Computed values

[r2SCAN+rVV10] Y8P3Te4Se [R-3m]: mean Bader charge (Y) = 1.72 e, mean Bader charge (P) = -2.15 e, mean Bader charge (Te) = -1.43 e, mean Bader charge (Se) = -1.63 e
[r2SCAN] YNi2Al [Pmma]: colour CIELAB (L*) = 80, colour CIELAB (a*) = 2, colour CIELAB (b*) = 2, colour CIELAB (C*) = 3
[r2SCAN] SrW6S8 [R-3]: mean interband ε2 from 800 to 2500 nm = 4.7
[r2SCAN] Sc₄PdAu₂Ga [R-3m]: nearest neighbours (Sc–Pd) = 2.85 Å, nearest neighbours (Sc–Au) = 2.86 Å, nearest neighbours (Sc–Ga) = 2.93 Å
[r2SCAN] Sc₂Co₂Ge [C2/c]: plasma frequency = 2.23 eV, rms Fermi velocity = 2.86 ×10⁵ m/s, resistivity times mean free path = 30.5 ×10⁻¹⁶ Ω m², lowest plasma frequency = 1.43 eV, highest plasma frequency = 2.81 eV, resistivity times mean free path along best axis = 20.3 ×10⁻¹⁶ Ω m²
[r2SCAN] YBi2O4Br [P4/mmm]: bulk modulus = 74 GPa
[r2SCAN+U+rVV10] C10H22MnN4O16P4 [P-1]: Curie Weiss temperature = -0.18 K
[r2SCAN+rVV10] Cs₂Bi₂PaS₆ [C2/m]: formation energy = -1.2 eV per atom